Simulation summary

Compound; Space group; System; Functional; Binding energy (BE) of one additional H atom [eV]; Volume occupied by a single inserted H atom [Å3]; Change in total magnetic moment of the cell on adding one H atom [μ_B]
LaCu2; P6/mmm, no. 191; H_i; DFT-r2SCAN; 0.30; 2.7; 0.00